Computed values

Compound	Case	Functional	Remark	Segregation energy from a substitutional site in bulk Ir (negative if bound) (most stable site) [eV]
S at the Σ3 (112)[1-10] symmetric tilt grain boundary in fcc Ir	one solute atom per 0.72 nm²	DFT (r2SCAN)	this method missed its lab check	-1.17